Computed values

Crystal; System; Functional; Lattice parameter a [Å]; Unit cell dimension b [Å]; Average nearest-neighbor distance ⟨d_NN⟩ [Å]; out-of-plane distance between the outermost atoms [Å]; Shortest Ta nearest-neighbour distance [Å]; Maximum distance from Ta to its first-shell neighbors [Å]
TaWSe4; sheet; PBE; 3.403; 5.899; 2.566; 3.392; 2.587; 2.612